HSE03 predicts that a neutral Zn-on-Hg antisite (next to 3 Se and 1 Te) in Hg2Zn4SeTe5 in P3m1 (48-atom cell) has a calculated widest gap near the Fermi level of 0.489 eV and a calculated gap between filled and empty levels of 0.489 eV.